Calculations on TiIr2Ge (Fm-3m) (on the lattice of FeIr2Ge) with GGA-PBEsol yield an electronic density of states near the Fermi level (within about 0.2 eV) of 1.585 states/eV per atom and an average band velocity magnitude at E$_{F}$ of 2.076 10⁵ m/s. Calculations on MnTcF6 (Fm-3m) (spins alternating (111) planes) with TASK yield a largest local spin magnetic moment μ$_{spin}$ of 4.644 μB.